Calculated properties

Q: What does PET-MAD-S 1.6+D3(BJ) (machine-learned potential) give for CsKS in P4/nmm?
A: The elastic stiffness constant C<sub>44</sub> is 7.49 GPa, the VRH Poisson's ratio is 0.300, the speed of sound (longitudinal, polycrystalline) is 3.043 km s⁻¹, the polycrystalline transverse sound velocity is 1.627 km s⁻¹ and the Debye temperature from elastic constants is 165.4 K.

Task: estimate the PET-MAD-S 1.6 (machine-learned potential) result for rhombohedral SrAgIn<sub>2</sub> intermetallic in R-3m.
Answer: elastic stiffness constant C<sub>44</sub> 22.41 GPa, VRH Poisson's ratio 0.261, speed of sound (longitudinal, polycrystalline) 3.308 km s⁻¹, polycrystalline transverse sound velocity 1.880 km s⁻¹ and Debye temperature from elastic constants 204.5 K

Task: estimate the PET-MAD-S 1.6 (machine-learned potential) result for tetragonal BaMg<sub>2</sub>AgZn intermetallic in I4mm.
Answer: elastic stiffness constant C<sub>44</sub> 21.24 GPa and VRH Poisson's ratio 0.334

Task: estimate the MACE-MPA-0 (machine-learned potential) result for tetragonal ordered Mg<sub>0.2</sub>Cd<sub>0.8</sub>O in I4/m.
Answer: elastic stiffness constant C<sub>44</sub> 52.62 GPa, VRH Poisson's ratio 0.327, speed of sound (longitudinal, polycrystalline) 5.153 km s⁻¹, polycrystalline transverse sound velocity 2.614 km s⁻¹ and Debye temperature from elastic constants 372.3 K